DFT results

Cs2SrSn4 (C2/m, #12) was studied in HSE06 hybrid DFT, where its calculated min. direct gap equals 1.29 eV.
Within r²SCAN+rVV10 with independent particles and HSE06's gap, at long wavelengths, Sc(SO4)Br (C2/c, #15) (gap: HSE06, wavelength: 589, thickness: 500) is found to have a zero-frequency IPA refractive index n(0) of 1.78 and a zero-frequency birefringence at the independent-particle level of 0.163.
FeV(BO3)2 (R-3, #148) (start: HSE06) was studied in spin-polarised G0W0@HSE06, where its separation between the conduction band edge and the lowest unoccupied d level in G₀W₀ starting from HSE06 equals 0.00 eV.
Within r2SCAN meta-GGA, Rb2IrO4 (I4/mmm, #139) is found to have an incompressibility of 67 GPa.